Computed values

Compound; System; Method; Remark; Result
the reaction AlH3(N(CH3)3)* → AlH3* + N(CH3)3* on Al-terminated θ-CuAl2(001) precovered with 21.9 Cu per nm²; 1.46 nm² cell; harmonic transition-state theory on optB88-vdW//rev-vdW-DF2; "the same calculation in rev-vdW-DF2 missed its lab check on clean surfaces' barriers; the layer has a lower arrangement that the search missed; the barrier may be far too high, as the path may not begin at the reactant's lowest pose; the surface itself rearranges; counts from the reactant's rearranged layer; the top may be too high, as its layer is in a higher form than the reactant's; the layer is metastable; may be too fast, as any rise to the separated fragments isn't counted"; log10 of the reactive sticking coefficient at 300 °C 0.0
O2_ad → 2 O_ad on Ru(10-15) with a preadsorbed O layer of 8.9 atoms nm⁻²; surface cell area 1.35 nm²; harmonic transition-state theory on r²SCAN+rVV10//rev-vdW-DF2; "the same calculation in rev-vdW-DF2 missed its lab check on clean surfaces' barriers; the layer rearranges into a higher form than its reference, and a lower one may exist; the search may have missed a lower arrangement of the layer; any barrier to entering the layer is left out"; log₁₀ of the reaction probability per gas-surface collision at 300 °C, without blocking by the layer 0.0
the reaction MoCp(CO)2(NO)* → Mo(cyclo[CCHCHCHCH])(CO)2(NO)* + H* on Mo(110) precovered with 11.4 H per nm²; 1.75 nm² cell; harmonic transition-state theory on optB88-vdW//rev-vdW-DF2; "the same calculation in rev-vdW-DF2 missed its lab check on clean surfaces' barriers; the barrier may be too high, as the path starts above the reactants' lowest state; may be too fast, as any rise to the separated fragments isn't counted"; log₁₀ of the reaction probability per gas-surface collision at 300 °C, without blocking by the layer 0.0
scission of surface-bound RhCl(PF3)2 into surface-bound RhCl(PF3) and PF3 on Rh(111) predosed with Si to 10.2 atoms/nm²; surface cell area 1.57 nm²; harmonic transition-state theory on r²SCAN+rVV10//rev-vdW-DF2; "the same calculation in rev-vdW-DF2 missed its lab check on clean surfaces' barriers; the surface itself rearranges; only an estimate, as no saddle converged; the slab's lower magnetic state isn't used; may be too fast, as any rise to the separated fragments isn't counted"; log10 of the reactive sticking coefficient at 300 °C 0.0
reaction AlCl3* → AlCl2* + Cl* on Al/Ni-terminated NiAl(110) precovered with 7.5 Cl per nm²; surface cell area 0.94 nm²; harmonic transition-state theory on rev-vdW-DF2; "this method missed its lab check on clean surfaces' barriers; the barrier may be too high, as the path starts above the reactants' lowest state; the saddle has no imaginary mode on a rigid slab; any barrier to entering the layer is left out; may be too fast, as any rise to the separated fragments isn't counted"; log₁₀ of the reaction probability per gas-surface collision at 300 °C, without blocking by the layer -7.9
reaction Ir(EtCp)(chd)* → Ir(cyclo[CH2CHCHCHCHCH])(EtCp)* + H* on Ir(111) precovered with 7.4 O per nm²; 1.61 nm² cell, chd: 1,3-cyclohexadiene; harmonic transition-state theory on rev-vdW-DF2; "this method missed its lab check on clean surfaces' barriers; any barrier to entering the layer is left out; may be too fast, as any rise to the separated fragments isn't counted"; log₁₀ of the reaction probability per gas-surface collision at 300 °C, without blocking by the layer 0.0
the reaction Ti(N(CH3)2)4* → Ti(CH3NCH2)(N(CH3)2)3* + H* on Si-terminated C54-TiSi2(111) precovered with 17.6 Ti per nm²; 1.82 nm² cell; harmonic transition-state theory on r²SCAN+rVV10//rev-vdW-DF2; "the same calculation in rev-vdW-DF2 missed its lab check on clean surfaces' barriers; the barrier may be too high, as the path starts above the reactants' lowest state; the program warned about an electronic state; may be too fast, as any rise to the separated fragments isn't counted"; log10 of the reactive sticking coefficient at 300 °C 0.0
Si3H8* dissociation to SiH3SiH2* and SiH3* on the mixed Ni/Si termination of NiSi(010) (b < a < c setting); -; harmonic transition-state theory on r²SCAN+rVV10//rev-vdW-DF2; the same calculation in rev-vdW-DF2 missed its lab check on barriers; log10 of the reactive sticking coefficient at 300 °C 0.0
reaction SiH2I2* → SiHI2* + H* on Si-terminated CoSi2(111) precovered with 4.0 (Cp) per nm²; surface cell area 1.49 nm²; harmonic transition-state theory on RPBE//rev-vdW-DF2; -; log₁₀ of the reaction probability per gas-surface collision at 300 °C, without blocking by the layer -21.0
cleavage of iodine from surface-bound SiI3CH3, with SiI2CH3 and I both staying adsorbed, on TaSi2(10-12) terminated by silicon; -; harmonic transition-state theory on RPBE//rev-vdW-DF2; -; log10 of the reactive sticking coefficient at 300 °C -11.9
dissociation of adsorbed SiH4 into adsorbed SiH3 and H on O-covered, Si-terminated tetragonal MoSi2(112) (12.1 O nm⁻²); surface cell area 1.24 nm²; harmonic transition-state theory on r²SCAN+rVV10//rev-vdW-DF2; "the same calculation in rev-vdW-DF2 missed its lab check on clean surfaces' barriers; the layer has a lower arrangement that the search missed; the barrier may be too high, as the path starts above the reactants' lowest state; the surface itself rearranges; the layer rearranges into a higher form than its reference, and a lower one may exist; may include a further rebuilding of the surface"; log₁₀ of the reaction probability per gas-surface collision at 300 °C, without blocking by the layer -6.5
dissociation of SiBrI3* into SiI3* and Br* on the Si-terminated TiSi(210) surface (lattice parameters b < c < a); -; harmonic transition-state theory on rev-vdW-DF2; "this method missed its lab check on barriers; it probably has a faster way to split; no saddle was found on the path"; log10 of the reactive sticking coefficient at 300 °C 0.0
the reaction RuO4* → RuO3* + O* on Al-terminated RuAl(100) precovered with 2.8 CH3 per nm²; 1.07 nm² cell; harmonic transition-state theory on optB88-vdW//rev-vdW-DF2; "the same calculation in rev-vdW-DF2 missed its lab check on clean surfaces' barriers; the barrier may be too high, as the path starts above the reactants' lowest state; may be too fast, as any rise to the separated fragments isn't counted"; log₁₀ of the reaction probability per gas-surface collision at 300 °C, without blocking by the layer 0.0